At the DFT-PBEsol level, Cs4HF3 [Pm-3m] shows a birefringence (extraordinary less ordinary index) of 0.000. According to DFT-PBEsol, LiNa3Te2 [Pn-3m, no. 224] has a birefringence (extraordinary less ordinary index) of 0.000. According to DFT-PBEsol, α-CsCl [Pm-3m, no. 221] (external pressure of 3 GPa) has a birefringence (extraordinary less ordinary index) of 0.000. According to DFT-PBEsol, Sr4H4BrCl3 [I4mm, no. 107] has a birefringence (extraordinary less ordinary index) of 0.003.